Computed values

Formula & Space group & Method & Remark & Highest Γ-point phonon frequency [cm⁻¹] \\
\hline
Ba3Al2SnO8 & Cm & SevenNet-0 (machine-learned potential) & without LO-TO splitting & 717 \\